At the r²SCAN level, LaGaN$_{2}$ (P2$_{1}$/c, no. 14) shows a volume of 15 Å³ per atom.